LDA run on P/Ge(111) at +2.5% strain finished: grafting energy = 1.03 eV per site, ionisation potential = 5.50 eV, electron affinity = 5.50 eV
LDA run on SH/SiH3-functionalized Si(111) surface (coverages of ⅔ and ⅓, respectively) finished: grafting energy = -0.425 eV per site